First-principles data

1. amorphous SiO2 with 4.1 Si-CH3 per nm², O atom (in O2; bonded to O, and to C of the surface) of reacted O2 (turned into CH3O2 (with CH3 from the slab, on Si)), coverage 0.69 per nm²: r2SCAN on r2SCAN+rVV10 geometries (remark: one small patch, and a learned potential made the glass; other products may be lower) Bader charge of O (ground state) -0.60 e